First-principles data

According to DFT-r2SCAN, interstitial B (B_i) in Ti3HfN4 in Pm-3m has a binding energy for single-B insertion of -4.80 eV, a volume occupied by a single inserted B atom of 9.8 Å^3 and a change in total cell magnetisation on addition of one boron atom of 0.00 Bohr magnetons.